Calculated properties

a slab model of the monoclinic Hf$_{0.5}$Zr$_{0.5}$O$_2$ (101) surface (P21/c, free-standing, 8 cation layers) (Hf and Zr in alternate planes, bare) was studied in r2SCAN+rVV10 (remark: not checked against measurements; the k-mesh can miss a band edge), where its average ionization potential of the two surfaces equals 6.36 eV, its E$_{ea}$ averaged over the two sides equals 1.73 eV and its theoretical energy gap (counting any surface states) equals 4.6 eV.

Within r2SCAN+rVV10, a slab model of the monoclinic HfO$_2$ ($\bar{1}$11) surface (P21/c, free-standing, 3 cation layers) (with 4 H2O taken up on each face per 44 Å² cell) (remark: the same calculation in HSE06 missed its lab check; some molecules are loosely bound and turn easily; sensitive to the arrangement of H; the k-mesh can miss a band edge) is found to have an ionization energy (IE) from the bulk VBM to the higher of the two faces' vacuum levels of 5.47 eV and an ionisation energy I from bulk E$_v$ at the face with lower E$_{vac}$ of 5.44 eV.